First-principles data

Formula	Space group	Functional	Result
RbK2Tl3I6	No. 12	r2SCAN meta-GGA	density ρ 4.689 g/cm3; mean nearest-neighbour distance 3.525 Å; lattice constant a 8.733 Å; b-axis lattice constant 15.12 Å; c-axis lattice parameter 8.751 Å; β angle of the conventional unit cell 109.4 °
ordered LaCsSe0.75S0.25Te	No. 160	HSE06 hybrid DFT	density ρ 4.928 g/cm3; mean nearest-neighbour distance 3.229 Å; lattice constant a 9.175 Å; c-axis lattice parameter 25.88 Å; mean interatomic distance between selenium and its 3 nearest neighbouring atoms 3.059 Å; mean interatomic distance between sulfur and its 3 nearest neighbouring atoms 2.941 Å